Calculated properties

GaYO2S (P4mm) was studied in DD-r2SCANH, where its calculated VBM–CBM gap equals 4.16 eV.
LaBN2 (R-3m) (under biaxial strain of -2.25% in the (10-10) plane) was studied in M08-HX, where its calculated VBM–CBM gap equals 5.33 eV.
Pd5MgAs (P4/mmm) was studied in DFT (LDA), where its calculated VBM–CBM gap equals 0.00 eV.
Within mTASK, As2TlO4F (C2/m) is found to have a calculated VBM–CBM gap of 1.69 eV.
Within HSE06@PBE, Na8Se3O (Pm-3m) is found to have a calculated VBM–CBM gap of 2.55 eV.
Ir2Nb (I41/amd) was studied in PBEsol+DMFT, where its calculated VBM–CBM gap equals 0.00 eV.
Within SCAN, ScPd (Pm-3m) is found to have a calculated VBM–CBM gap of 0.00 eV. In experiments on it, the band gap is 0 eV (CsCl type, a metal, no gap).
Cd4SSe2Te (I-4) was studied in DFT-HSE06, where its calculated VBM–CBM gap equals 1.59 eV.
Within PBEsol+SOC, Cr3Si (Fm-3m) (same cell size and shape as Co3Si) is found to have a calculated VBM–CBM gap of 0.00 eV. Experimentally, unstrained Cr3Si (A15, Pm-3n) has a band gap of 0 eV (metallic, no gap).
Zn3CdS3Te (P3m1) (uniaxially strained by -1.5% along [1-100]) was studied in DFT-HSE06, where its calculated VBM–CBM gap equals 1.02 eV.
InN (F-43m) (-0.8% biaxial strain in the (001) plane) was studied in DFT-r2SCAN, where its calculated VBM–CBM gap equals 0.00 eV. Experimentally, unstrained InN (zincblende, F-43m) has a band gap of 0.61 eV (direct).
Mg3Ga2O6 (R3m) (-0.8% biaxial strain in the (0001) plane) was studied in GW (G0W0@HSE06), where its calculated VBM–CBM gap equals 5.21 eV.